Simulation summary

According to r2SCAN+rVV10, a neutral Si atom on Ga's site in clean GaAs(001)-c(4×4)β, strained by −3.0% in its plane (in-plane supercell area 1.20 nm²) has an average bond distance ⟨r⟩ to the surrounding host atoms for Si in the third atomic plane of 2.36 Å, a fifth-layer mean Si–host bond length of 2.36 Å, a mean length of the Si atom's bonds to the host (in the seventh atomic layer) of 2.36 Å and a ⟨d(Si–host)⟩, layer 9 of 2.37 Å.